HfZr2Au2NiAl3 in Amm2, #38 was studied in r2SCAN+rVV10, where its cell volume per atom equals 17.4 A^3/atom.